Calculated properties

Task: estimate the BLYP result for cubic Zn₄SO₃ (space group P-43m).
Answer: enthalpy of mixing ΔH_mix from the F-43m end members ZnO and ZnS 93.74 meV per atom, Poisson's ratio ν_H in the Hill approximation 0.331, longitudinal sound speed in the polycrystalline material 5.266 km s⁻¹, transverse acoustic velocity v_T in polycrystalline form 2.646 km s⁻¹ and Debye temperature (elastic) 361.0 K